First-principles data

[r²SCAN] rammelsbergite (As2Ni) (space group Pnnm): number of electrons in occupied 3d states per Ni atom = 8.7, DOS-weighted average of E − EF over occupied Ni 3d states = -2.90 eV, number of electrons in occupied 4s states per As atom = 1.7, DOS-weighted average of E − EF over occupied As 4s states = -11.27 eV, number of electrons in occupied 4p states per As atom = 3.4, DOS-weighted average of E − EF over occupied As 4p states = -3.81 eV
[r²SCAN] plutonium ruthenium antimonide (PuRuSb) (space group P-62m): number of electrons in occupied 6d states per Pu atom = 2.5, number of electrons in occupied 5f states per Pu atom = 5.3, DOS-weighted average of E − EF over occupied Pu 5f states = -1.28 eV, number of electrons in occupied 4d states per Ru atom = 7.4, DOS-weighted average of E − EF over occupied Ru 4d states = -2.17 eV, number of electrons in occupied 5s states per Sb atom = 1.3
[r²SCAN] As4Hf2NiPd3Zr (space group Pm): number of electrons in occupied 5d states per Hf atom = 3.0, DOS-weighted average of E − EF over occupied Hf 5d states = -3.23 eV, number of electrons in occupied 4d states per Zr atom = 3.1, DOS-weighted average of E − EF over occupied Zr 4d states = -3.00 eV, number of electrons in occupied 3d states per Ni atom = 8.9, DOS-weighted average of E − EF over occupied Ni 3d states = -2.02 eV
[r²SCAN] FeCu3Al4 (space group P4/mmm): number of electrons in occupied 3d states per Fe atom = 7.2, DOS-weighted average of E − EF over occupied Fe 3d states = -1.59 eV, number of electrons in occupied 3d states per Cu atom = 9.7, DOS-weighted average of E − EF over occupied Cu 3d states = -4.37 eV, number of electrons in occupied 3p states per Al atom = 2.5, DOS-weighted average of E − EF over occupied Al 3p states = -4.55 eV
[r²SCAN+rVV10] Ba4La3YTe8 (space group R-3m): number of electrons in occupied 5p states per Ba atom = 6.0, DOS-weighted average of E − EF over occupied Ba 5p states = -14.65 eV, number of electrons in occupied 5d states per La atom = 2.2, number of electrons in occupied 4f states per La atom = 0.2, DOS-weighted average of E − EF over occupied La 4f states = -2.49 eV, number of electrons in occupied 4d states per Y atom = 2.0
[r²SCAN] LaCo2Zn intermetallic (space group Pmma): number of electrons in occupied 3d states per Zn atom = 9.9, DOS-weighted average of E − EF over occupied Zn 3d states = -7.37 eV
[r²SCAN+rVV10] C17H13F3O2S (space group P-1): number of electrons in occupied 3p states per S atom = 3.9, occupied S 3p band center relative to the valence band maximum = -2.71 eV, number of electrons in occupied 2p states per F atom = 5.2, occupied F 2p band center relative to the valence band maximum = -6.12 eV
[r²SCAN] lanthanum iron rhodium phosphide (LaFeRhP2) (space group I-4m2): number of electrons in occupied 5d states per La atom = 2.2, DOS-weighted average of E − EF over occupied La 5d states = -2.92 eV, number of electrons in occupied 4f states per La atom = 0.2, DOS-weighted average of E − EF over occupied La 4f states = -1.97 eV, number of electrons in occupied 3d states per Fe atom = 6.8, DOS-weighted average of E − EF over occupied Fe 3d states = -2.53 eV
[r²SCAN] Sc2CoPdGa4 intermetallic (space group Amm2): number of electrons in occupied 3d states per Sc atom = 1.8, DOS-weighted average of E − EF over occupied Sc 3d states = -1.95 eV, number of electrons in occupied 3d states per Co atom = 7.9, DOS-weighted average of E − EF over occupied Co 3d states = -1.64 eV, number of electrons in occupied 4d states per Pd atom = 9.2, DOS-weighted average of E − EF over occupied Pd 4d states = -3.96 eV
[r²SCAN] bismuth indium niobium oxide (BiInNbO6) (space group P42nm): number of electrons in occupied 6s states per Bi atom = 1.5, DOS-weighted average of E − EF over occupied Bi 6s states = -8.65 eV, number of electrons in occupied 6p states per Bi atom = 1.1, DOS-weighted average of E − EF over occupied Bi 6p states = -4.73 eV, number of electrons in occupied 5s states per In atom = 0.5, DOS-weighted average of E − EF over occupied In 5s states = -5.97 eV
[r²SCAN] strontium scandium gallium oxide (Sr2ScGaO5) (space group Cmc21): number of electrons in occupied 2p states per O atom = 5.1, occupied O 2p band center relative to the valence band maximum = -1.48 eV
[r²SCAN+U+rVV10] Rb2CoBr2F2 (space group C2/m): number of electrons in occupied 2p states per F atom = 5.8, occupied F 2p band center relative to the valence band maximum = -2.92 eV
[r²SCAN] Sc5Pt4Si6 (space group Immm): number of electrons in occupied 3d states per Sc atom = 1.9, DOS-weighted average of E − EF over occupied Sc 3d states = -2.35 eV, number of electrons in occupied 5d states per Pt atom = 9.0, DOS-weighted average of E − EF over occupied Pt 5d states = -4.41 eV, number of electrons in occupied 3p states per Si atom = 3.1, DOS-weighted average of E − EF over occupied Si 3p states = -3.91 eV
[r²SCAN] Ba2CeSnO6 (space group Fm-3m): number of electrons in occupied 5p states per Ba atom = 5.9, occupied Ba 5p band center relative to the valence band maximum = -10.83 eV, number of electrons in occupied 5d states per Ce atom = 1.6, occupied Ce 5d band center relative to the valence band maximum = -2.34 eV, number of electrons in occupied 4f states per Ce atom = 0.9, occupied Ce 4f band center relative to the valence band maximum = -1.06 eV
[r²SCAN] Zr2TaMo intermetallic (space group P4mm): number of electrons in occupied 4d states per Zr atom = 3.1, DOS-weighted average of E − EF over occupied Zr 4d states = -1.47 eV, number of electrons in occupied 5d states per Ta atom = 3.9, DOS-weighted average of E − EF over occupied Ta 5d states = -1.90 eV, number of electrons in occupied 4d states per Mo atom = 5.4, DOS-weighted average of E − EF over occupied Mo 4d states = -1.90 eV
[r²SCAN] Ac2AgAu3 intermetallic (space group Pmm2): number of electrons in occupied 6d states per Ac atom = 2.2, DOS-weighted average of E − EF over occupied Ac 6d states = -2.83 eV, number of electrons in occupied 5f states per Ac atom = 0.4, DOS-weighted average of E − EF over occupied Ac 5f states = -2.98 eV, number of electrons in occupied 4d states per Ag atom = 9.8, DOS-weighted average of E − EF over occupied Ag 4d states = -5.08 eV
[r²SCAN] CaO8TeV2 (space group C2/m): number of electrons in occupied 2p states per O atom = 4.9, occupied O 2p band center relative to the valence band maximum = -3.39 eV
[r²SCAN] BTe4Zr4 (space group C2/m): number of electrons in occupied 4d states per Zr atom = 3.0, DOS-weighted average of E − EF over occupied Zr 4d states = -2.47 eV, number of electrons in occupied 2p states per B atom = 2.6, DOS-weighted average of E − EF over occupied B 2p states = -2.11 eV, number of electrons in occupied 5s states per Te atom = 1.7, DOS-weighted average of E − EF over occupied Te 5s states = -11.55 eV
[r²SCAN] niobium fluoride (Nb2F5) (space group Im-3m): number of electrons in occupied 4d states per Nb atom = 3.2, occupied Nb 4d band center relative to the valence band maximum = -3.75 eV, number of electrons in occupied 2p states per F atom = 5.5, occupied F 2p band center relative to the valence band maximum = -6.98 eV
[r²SCAN+rVV10] YCuSnTe2Se (space group Cmcm): number of electrons in occupied 4d states per Y atom = 2.0, number of electrons in occupied 3d states per Cu atom = 9.8, occupied Cu 3d band center relative to the valence band maximum = -2.17 eV, number of electrons in occupied 5s states per Sn atom = 1.9, occupied Sn 5s band center relative to the valence band maximum = -6.20 eV, number of electrons in occupied 5p states per Sn atom = 1.7
[r²SCAN] Pd5Cu2Sn intermetallic (space group I4/mmm): number of electrons in occupied 4d states per Pd atom = 9.4, DOS-weighted average of E − EF over occupied Pd 4d states = -2.84 eV, number of electrons in occupied 3d states per Cu atom = 9.8, DOS-weighted average of E − EF over occupied Cu 3d states = -2.04 eV, number of electrons in occupied 5s states per Sn atom = 1.3, DOS-weighted average of E − EF over occupied Sn 5s states = -8.26 eV
[r²SCAN+rVV10] AuBrS3 (space group P1): number of electrons in occupied 5d states per Au atom = 9.6, occupied Au 5d band center relative to the valence band maximum = -2.64 eV, number of electrons in occupied 3p states per S atom = 4.0, number of electrons in occupied 4p states per Br atom = 5.5, occupied Br 4p band center relative to the valence band maximum = -2.05 eV
[r²SCAN+U] CrTaMoO6 (space group C2/c): number of electrons in occupied 2p states per O atom = 4.9, occupied O 2p band center relative to the valence band maximum = -4.15 eV
[r²SCAN] C2K2O4 (space group Pbam): number of electrons in occupied 3p states per K atom = 6.0, occupied K 3p band center relative to the valence band maximum = -11.82 eV, number of electrons in occupied 2p states per C atom = 1.9, occupied C 2p band center relative to the valence band maximum = -6.19 eV, number of electrons in occupied 2p states per O atom = 4.8, occupied O 2p band center relative to the valence band maximum = -3.00 eV